Calculated properties

Task: estimate the HSE06 result for Co$_{5}$GaC$_{2}$ (Immm) (remark: not the ground state).
Answer: density of states within about 0.4 eV of the Fermi level 0.216 states/eV per atom, spin polarisation near the Fermi level 51.04 % and largest spin moment on one atom 2.137 μB

Q: What does PBEsol give for neutral aluminum on the platinum site (4-fold site) in Sr$_{2}$Pt$_{3}$PdAl$_{4}$ (P$\bar{4}$m2) (30 atoms/cell)?
A: The density of states within about 0.4 eV of the Fermi level is 0.506 states/eV per atom.

Task: estimate the PBEsol result for Y$_{2}$Pd$_{3}$AgAl$_{4}$ (C222).
Answer: density of states within about 0.4 eV of the Fermi level 0.601 states/eV per atom

Q: What does r2SCAN give for Fe$_{3}$Co$_{2}$Ni$_{2}$ (R3m)?
A: The density of states within about 0.4 eV of the Fermi level is 0.895 states/eV per atom, the spin polarisation near the Fermi level is -70.34 % and the largest spin moment on one atom is 2.890 μB.

Q: What does rev-vdW-DF2 give for titanium-site sodium in ZrTiSe$_{4}$ (P2/m) (25% Na-doped)?
A: The density of states within about 0.4 eV of the Fermi level is 0.425 states/eV per atom.

Q: What does LDA give for tellurium-site germanium in CdI2-type titanium ditelluride (1 out of 18)?
A: The density of states within about 0.4 eV of the Fermi level is 0.537 states/eV per atom.

Task: estimate the LDA result for Cu$_{3}$AsS$_{4}$ (I$\bar{4}$2m).
Answer: density of states within about 0.4 eV of the Fermi level 0.245 states/eV per atom

Task: estimate the r2SCAN result for a neutral oxygen-site vacancy (site 2 of 3) in SrIrZnO$_{5}$ (C2/c) (32 atoms/cell) (remark: doubtful: the cells may be in different spin or electronic states, so their differences needn't come from the stated change).
Answer: density of states within about 0.4 eV of the Fermi level 0.235 states/eV per atom, spin polarisation near the Fermi level -65.08 %, net spin moment of the cell 6 μB and largest spin moment on one atom 1.169 μB

Task: estimate the vdW-DF3-opt1 result for zinc-site cadmium in CaRhZn (C2/m) (1 out of 12).
Answer: density of states within about 0.4 eV of the Fermi level 0.568 states/eV per atom

Q: What does r2SCAN-L give for phosphorus-site chlorine in SrPdP (I4$_{1}$md) (1 out of 10)?
A: The density of states within about 0.4 eV of the Fermi level is 0.423 states/eV per atom.

Q: What does rev-vdW-DF2 give for hafnium-site vanadium in HfZr$_{2}$Cu (P4/mmm) (1 out of 8)?
A: The density of states within about 0.4 eV of the Fermi level is 0.941 states/eV per atom.

Q: What does r2SCAN+SOC give for ZrIrGa$_{2}$ (Cmcm)?
A: The density of states within about 0.4 eV of the Fermi level is 0.425 states/eV per atom.

Q: What does optB88-vdW give for NbWMo2Se8 (Imm2) (remark: doubtful: the cell's symmetry or starting geometry may have kept it from a lower structure)?
A: The density of states within about 0.4 eV of the Fermi level is 0.289 states/eV per atom.

Q: What does r2SCAN give for phosphorus-site arsenic in BaV$_{2}$P$_{2}$ (I4/mmm) (1 out of 10)?
A: The density of states within about 0.4 eV of the Fermi level is 0.645 states/eV per atom.

Q: What does LDA give for neutral strontium on the barium site in BaSrCoWO$_{6}$ (F$\bar{4}$3m) (40 atoms/cell) (remark: not the ground state)?
A: The density of states within about 0.4 eV of the Fermi level is 0.343 states/eV per atom, the spin polarisation near the Fermi level is -90.95 %, the net spin moment of the cell is 12 μB and the largest spin moment on one atom is 2.531 μB.

Q: What does PBEsol give for Ga substituting for Sc in rock-salt ScS (Fm-3m) (1 in 16)?
A: The density of states within about 0.4 eV of the Fermi level is 0.471 states/eV per atom.